the bcc Mo(110) / CsCl-type RuSi(110) junction, listed from the bottom up, matched at 11:6 surface cells, strained by up to 1.8%, each crystal's close-packed rows turned from the last one's by 9°; r2SCAN + Landauer transport (remark: this method missed its lab check on sharp joins of pure metals; an idealized interface); specific resistance 3.93 fΩ m²; mean electron reflection probability (incident from the lower Mo) 85.4 %; mean electron reflection probability (incident from the upper RuSi) 52.9 %; Landauer conductance per area 0.1757 ×10¹⁵ S/m²
a fault with a vector of about [0.6 -0.7 0.5], which began as the Ir-rich antiphase boundary on (2 1 0) with displacement vector 1/2[1 -1 1] in CsCl-type IrAl; PBEsol+SOC + Landauer transport (remark: the same calculation in r2SCAN missed its lab check on pure metals' clean boundaries; it slid to another displacement vector as it relaxed); specific resistance 6.59 fΩ m²; mean electron reflection probability 67.2 %; Landauer conductance per area 0.1019 ×10¹⁵ S/m²